We ran HISS on oxygen vacancy near the a-Y₂O₃/a-SiO₂ interface (1.3 Å deep in the a-Y₂O₃ layer measured from interface 1, bonded to 4 Y) (remark: one site in one model; not converged with the cell's size; a lower structure may be missing; the same calculation in HSE06 missed its lab check) and found that its transition level above valence band of amorphous Y2O3 (+2/+1) is 4.26 eV.